Calculated properties

rhombohedral PuLa₃Rb₄Se₈ (R3̄m) was studied in r2SCAN+rVV10, where its Rb 4p orbital occupancy per atom equals 6.0, its occupied Rb 4p band center relative to the valence band maximum equals -11.08 eV, its La 5d orbital occupancy per atom equals 1.7, its La 4f orbital occupancy per atom equals 0.2, its occupied La 4f band center relative to the valence band maximum equals -1.56 eV and its Pu 6d orbital occupancy per atom equals 2.0.
Within r²SCAN, YScCo2Ge2 (P-3m1) is found to have a Ge 4s orbital occupancy per atom of 1.4, a germanium 4s band centre (filled states only, Fermi level at zero) of -9.15 eV, a Ge 4p orbital occupancy per atom of 3.3 and a germanium 4p band centre (filled states only, Fermi level at zero) of -3.05 eV.